Calculated properties

Task: estimate the HSE06 + Boltzmann transport with a constant mean free path result for ZrNiH in Cmcm (r2SCAN structure, axes a < c < b) (remark: the same calculation in r2SCAN missed its lab check; so anisotropic that a polycrystal's value can lie far from the mean).
Answer: apparent charge-carrier density from the modulus of the mean Hall constant at 295 K 8.68 ×10²² cm⁻³ and Hall mobility at 295 K normalized to a 1 nm mean free path 0.669 cm²/(V s)

Q: What does r2SCAN + SOC + Boltzmann transport with a constant mean free path give for CaNiGe in P4/nmm (r2SCAN structure) (remark: the same calculation in r2SCAN missed its lab check; so anisotropic that a polycrystal's value can lie far from the mean)?
A: The apparent charge-carrier density from the modulus of the mean Hall constant at 295 K is 6.01 ×10²² cm⁻³ and the Hall mobility at 295 K normalized to a 1 nm mean free path is 0.843 cm²/(V s).

Task: estimate the LAK + Boltzmann transport with a constant mean free path result for NbS in P-6m2 (r2SCAN structure) (remark: the same calculation in r2SCAN missed its lab check).
Answer: apparent charge-carrier density from the modulus of the mean Hall constant at 295 K 6.29 ×10²² cm⁻³ and Hall mobility at 295 K normalized to a 1 nm mean free path 1.21 cm²/(V s)

Q: What does r2SCAN + Boltzmann transport with a constant mean free path give for Li2Ta3N5 in C2/m (r2SCAN structure, axes b < c < a) (remark: this method missed its lab check; so anisotropic that a polycrystal's value can lie far from the mean)?
A: The apparent charge-carrier density from the modulus of the mean Hall constant at 295 K is 1.39 ×10²² cm⁻³ and the Hall mobility at 295 K normalized to a 1 nm mean free path is 2.00 cm²/(V s).

Task: estimate the PBEsol + Boltzmann transport with a constant mean free path result for NbNiB2 in Pnma (r2SCAN structure, axes b < a < c) (remark: the same calculation in r2SCAN missed its lab check; so anisotropic that a polycrystal's value can lie far from the mean).
Answer: apparent charge-carrier density from the modulus of the mean Hall constant at 295 K 2.62 ×10²² cm⁻³ and Hall mobility at 295 K normalized to a 1 nm mean free path 1.09 cm²/(V s)

Q: What does r2SCAN + Boltzmann transport with a constant mean free path give for LuNiAl4 in Cmcm (r2SCAN structure, axes a < c < b) (remark: this method missed its lab check; so anisotropic that a polycrystal's value can lie far from the mean)?
A: The apparent charge-carrier density from the modulus of the mean Hall constant at 295 K is 2.87 ×10²² cm⁻³ and the Hall mobility at 295 K normalized to a 1 nm mean free path is 1.32 cm²/(V s).

Q: What does PBEsol + Boltzmann transport with a constant mean free path give for rock-salt SnP (r2SCAN structure) (remark: the same calculation in r2SCAN missed its lab check)?
A: The apparent charge-carrier density from the modulus of the mean Hall constant at 295 K is 2.69 ×10²² cm⁻³ and the Hall mobility at 295 K normalized to a 1 nm mean free path is 2.57 cm²/(V s).

Q: What does PBEsol + Boltzmann transport with a constant mean free path give for CrB-type TaB (r2SCAN structure, axes c < a < b) (remark: the same calculation in r2SCAN missed its lab check)?
A: The apparent charge-carrier density from the modulus of the mean Hall constant at 295 K is 1.04 ×10²² cm⁻³ and the Hall mobility at 295 K normalized to a 1 nm mean free path is 4.20 cm²/(V s).